{"compound": "HgCd3S4", "space_group": "P-43m", "system": "Sb on S's site", "method": "r²SCAN+rVV10, against HSE06's band edges", "acceptor charge transition level referenced to the VBM [eV]": 1.07, "defect luminescence band maximum [eV]": 0.25, "classical capture barrier [eV]": 0.05}
{"compound": "MoS2", "space_group": "P63/mmc", "system": "N on S's site", "method": "r²SCAN+rVV10, against HSE06's band edges", "remark": "relaxed again to a volume 9% larger than its try's", "acceptor charge transition level referenced to the VBM [eV]": 0.14, "energy separation between the deepest defect level and the nearest band edge [eV]": 0.14}
{"compound": "Bi7Ta3O18", "space_group": "P1, No. 1", "system": "oxygen interstitial", "method": "r²SCAN, against HSE06's band edges", "acceptor charge transition level referenced to the VBM [eV]": 1.23, "energy separation between the deepest defect level and the nearest band edge [eV]": 1.23}
{"compound": "beta-gallium sesquiselenide", "system": "nickel substitutional on gallium", "method": "r²SCAN, against HSE06's band edges", "acceptor charge transition level referenced to the VBM [eV]": 0.66, "energy separation between the deepest defect level and the nearest band edge [eV]": 0.66, "defect luminescence band maximum [eV]": 1.17, "classical capture barrier [eV]": 1.21}